{"formula": "Mg-Y-Cu-Au compound Mg3Y2CuAu", "sg": "Amm2, no. 38", "xc": "HISS+SOC", "average DOS within approximately ±0.4 eV of the Fermi level [states/eV per atom]": 0.440, "excess enthalpy over a mechanical mixture of Cmmm Mg3Y2Cu2 and Cmmm Mg3Y2Au2 [meV per atom]": -11.74}
{"formula": "ZrTaNb4N6", "sg": "P3m1", "case": "neutral Ta-on-Zr antisite, 48-atom cell", "xc": "PBEsol", "average DOS within approximately ±0.4 eV of the Fermi level [states/eV per atom]": 0.249}
{"formula": "tantalum niobium nickel silicide (TaNbNiSi2)", "sg": "Cm, no. 8", "xc": "HSE06", "average DOS within approximately ±0.4 eV of the Fermi level [states/eV per atom]": 0.208, "shear modulus (VRH average) [GPa]": 141.0, "Young's modulus (Voigt–Reuss–Hill average) [GPa]": 350.6, "Poisson's ratio (Hill)": 0.243, "isotropic aggregate VP [km s⁻¹]": 6.701, "polycrystalline transverse sound velocity [km s⁻¹]": 3.905}
{"formula": "HfSTe", "sg": "P2/m", "xc": "rev-vdW-DF2", "mean atomic volume [Å³ per atom]": 26}
{"formula": "Zr-Nb-Ag compound Zr2NbAg", "sg": "P4/mmm, no. 123", "case": "(110) surface plane, slab thickness = 7.2 Å", "xc": "LDA", "remark": "doubtful: it includes the strain energy of another functional's geometry", "E_surf [J m-2]": 2.0}
{"formula": "Sr2P", "sg": "R-3m", "case": "(11-20) surface, 4.5 Å film", "xc": "r2SCAN+rVV10", "E_surf [J m-2]": 0.6}
{"formula": "rubidium potassium iodide (Rb4KI5)", "sg": "Immm", "case": "neutral antisite potassium on the rubidium sublattice (site 2 of 2), 30-atom cell", "xc": "HSE06", "calculated widest DOS gap near the Fermi level EF [eV]": 4.785, "calculated occupied-unoccupied gap [eV]": 4.785}
{"formula": "cobalt zinc silicide (Co2ZnSi)", "case": "(110)-oriented film, thickness: approx. 11 Å, indexing: ordered cell, substitution: Ir for outermost Co", "xc": "r2SCAN-L", "E_vac − EF [eV]": 4.8}
{"formula": "Sc8AsPS4", "sg": "Amm2, no. 38", "xc": "BEEF-vdW", "calculated Eg [eV]": 0.0}
{"formula": "tin sulfide (SnS)", "sg": "I4/m, no. 87", "case": "(110) surface plane, slab thickness = 11.8 Å", "xc": "HSE06", "E_surf [J m-2]": 0.1}
{"formula": "uranium germanide (UGe3)", "sg": "Pm-3m, no. 221", "xc": "HSE06", "calculated Eg [eV]": 0.0, "experiment": "band gap = 0 eV (a metal, no gap)"}
{"formula": "La-Zn-Sn compound La5Zn2Sn", "sg": "I4/mcm, no. 140", "case": "In(Zn), on 1 of 8 sublattice sites", "xc": "WC", "average DOS within approximately ±0.4 eV of the Fermi level [states/eV per atom]": 1.275}
{"formula": "Pt4In", "case": "(100) film, about 9 Å thick ({310} on the underlying cubic axes)", "xc": "optB86b-vdW", "E_vac − EF [eV]": 5.2}
{"formula": "HHgOF", "sg": "P212121, no. 19", "case": "Sb(Hg), on 1 of 8 sublattice sites", "xc": "r2SCAN+D3(BJ)", "a-axis lattice constant [Å]": 4.895, "lattice constant b [Å]": 5.946, "unit cell dimension c [Å]": 7.052, "average distance from the dopant site to its 2 nearest neighbors [Å]": 2.048, "relative change in mean atomic volume [%]": 2.064}
{"formula": "Cu-Zn-Al compound Cu2ZnAl2", "sg": "Pmmn, no. 59", "case": "(100) surface plane, slab thickness = 8.1 Å", "xc": "HISS", "calculated Eg [eV]": 0.0}
{"formula": "ordered PtTeSe1.5S2.5", "sg": "P1, no. 1", "xc": "rVV10", "calculated Eg [eV]": 0.2}